Computed values

Calculations on a 2D slab of PtSnTe₄ with DFT-PBEsol yield an enthalpy of formation of -0.18 eV per atom.
With WC, we obtain for Al₆P₅As [Pm] (remark: doubtful: it includes the strain energy of another functional's geometry) an enthalpy of formation of -0.58 eV per atom.
With DFT-PBEsol, we obtain for zinc germanium nitride (ZnGeN₂) [P3m1] an enthalpy of formation of -0.31 eV per atom.
With DFT (LDA), we obtain for Ti₂PbSrO₆ [P4/mmm] an enthalpy of formation of -3.32 eV per atom.
Calculations on PbPt₆Si₂ [P6̄2m] with PET-OMAD-S (machine-learned potential) yield an enthalpy of formation of -0.32 eV per atom.
Calculations on Hf₂SrBaO₆ [P4/mmm] with DFT-r2SCAN (remark: doubtful: it includes the strain energy of another functional's geometry) yield an enthalpy of formation of -3.72 eV per atom.
With PET-MAD-S 1.6+D3(BJ) (machine-learned potential), we obtain for ZnBa₂As₂ [Ibam] an enthalpy of formation of -1.19 eV per atom.
With SevenNet-0 (machine-learned potential), we obtain for Cd2Hg2SeSTe2 [Pmm2] an enthalpy of formation of -0.35 eV per atom.
With DFT-PBEsol, we obtain for Mg3HgSTe3 [P3m1] an enthalpy of formation of -0.75 eV per atom.
With DFT-r2SCAN, we obtain for In₃Sc₄N₇ [R3m] (remark: doubtful: it includes the strain energy of another functional's geometry) an enthalpy of formation of -1.23 eV per atom.
With DFT-PBE, we obtain for NiSi [F-43m] an enthalpy of formation of 0.23 eV per atom. In the lab, NiSi (Pnma) shows a formation enthalpy of -20.6 kcal/mol, or -0.447 eV/atom (298 K).
With DFT (LDA), we obtain for CaC6 [Pm-3m] an enthalpy of formation of 1.99 eV per atom.
Calculations on Mn₃Pt [Pm3̄m] with DFT-PBEsol yield an enthalpy of formation of -0.08 eV per atom.
With PBE+D3(BJ), we obtain for Ga₃InSe₃S [P3m1] an enthalpy of formation of -0.55 eV per atom.
Calculations on AlYSc₂O₆ [P6̄m2] with SevenNet-l3i5 (machine-learned potential) yield an enthalpy of formation of -3.20 eV per atom.
With DFT-PBEsol, we obtain for Nb₂TaSi₃C₆ [P3m1] an enthalpy of formation of -0.01 eV per atom.